First-principles data

crystal & space group & case & method & result \\
\hline
NbPd9Ag2 & P4/mmm & Li substituting for Ag, 1 in 4 & DFT (LDA) & density of states within about 0.4 eV of the Fermi level 0.847 states/eV per atom \\
tetragonal calcium palladium aluminum silicide CaPdAlSi$_2$ & I$\bar{4}$m2, #119 & - & DFT-PBEsol & density of states within about 0.4 eV of the Fermi level 0.212 states/eV per atom \\
trigonal Ga$_2$AlN$_2$As & P3m1, #156 & S$_{As}$ center (next to 1 Al and 3 Ga), dopant: S, 12.5% & mBEEF & density of states within about 0.4 eV of the Fermi level 0.098 states/eV per atom \\
TiNb3B4 & Pmm2 & Ga substituting for B (site 4 of 4), 1 in 16 & DFT-PBEsol & density of states within about 0.4 eV of the Fermi level 0.306 states/eV per atom \\
WAlC2 & P3m1 & B substituting for C (next to 1 Al and 3 W), 1 in 18 & BLYP & density of states within about 0.4 eV of the Fermi level 0.380 states/eV per atom \\
L12 TiRh$_3$ & - & - & DFT-PBEsol & density of states within about 0.4 eV of the Fermi level 0.904 states/eV per atom \\
monoclinic intermetallic Pt$_2$In$_3$ & C2/m, #12 & - & DFT-HSE06 & density of states within about 0.4 eV of the Fermi level 0.194 states/eV per atom \\
MnIr2Co & P4/mmm & V substituting for Mn, 1 in 8 & DFT-PBEsol & density of states within about 0.4 eV of the Fermi level 1.031 states/eV per atom; spin polarisation near the Fermi level 39.82 %; net spin moment of the cell 13.64 μB; largest spin moment on one atom 2.578 μB \\
tetragonal intermetallic La$_4$YSn$_3$ & I4/mcm, #140 & - & vdW-DF & density of states within about 0.4 eV of the Fermi level 1.118 states/eV per atom \\
Cd2HgO3 & R-3m & - & DFT (LDA) & density of states within about 0.4 eV of the Fermi level 0.228 states/eV per atom \\
La2AlGe2 & P4/mbm & neutral H interstitial, 30-atom cell & DFT-r2SCAN & density of states within about 0.4 eV of the Fermi level 0.469 states/eV per atom \\
monoclinic nickel silver copper oxide NiAg$_2$CuO$_4$ & P2/m, #10 & - & DFT-HSE06 & density of states within about 0.4 eV of the Fermi level 0.008 states/eV per atom; largest spin moment on one atom 0.742 μB \\
Ir2Rh9Pt & P4/mmm & Pd substituting for Pt, 1 in 4 & DFT-HSE06 & density of states within about 0.4 eV of the Fermi level 0.910 states/eV per atom \\
monoclinic intermetallic Ti$_9$Sc$_2$Al$_{25}$ & C2, #5 & well-separated dopants & rVV10 & density of states within about 0.4 eV of the Fermi level 0.576 states/eV per atom \\
Y2Cu4AlGe3 & P-4m2 & Zn substituting for Al, 1 in 4 & vdW-DF & density of states within about 0.4 eV of the Fermi level 0.334 states/eV per atom \\
tetragonal intermetallic ScPd$_{14}$Zn & P4/mmm, #123 & - & DFT-PBEsol & density of states within about 0.4 eV of the Fermi level 1.119 states/eV per atom \\